DFT results

Within r²SCAN+rVV10, NaSO2 (P2/c) is found to have a net magnetic moment of 0.00 μB/atom.
LiAgS (F-43m) was studied in r²SCAN+rVV10, where its net magnetic moment equals 0.00 μB/atom.
sodalite (Na4Al3Si3O12Cl) was studied in r²SCAN, where its net magnetic moment equals 0.00 μB/atom.
Within GGA-PBE, tetragonal Y3As2 (P4/mbm) is found to have a net magnetic moment of 0.00 μB/atom.